## loss of one H atom from adsorbed COH to the W(110) surface, leaving CO* and H*
harmonic transition-state theory on rev-vdW-DF2 results
remark: this method missed its lab check on barriers
base-10 logarithm of the forward reaction rate constant in s⁻¹ at 200 °C: 4.2
base-10 logarithm of the forward reaction rate constant in s⁻¹ at 300 °C: 5.7
base-10 logarithm of the forward reaction rate constant in s⁻¹ at 400 °C: 6.8
log10 of the site-normalized backward rate constant in s⁻¹ at unit coverages, 300 °C: -1.2